WC predicts that Ga$_3$AlGeSb$_2$Te (space group Cm, No. 8) (remark: doubtful: it includes the strain energy of another functional's geometry) has a mixing energy relative to Ga$_4$GeSb$_2$Te and Al$_4$GeSb$_2$Te in the I$\bar{4}$2m structure of 2.053 meV per atom.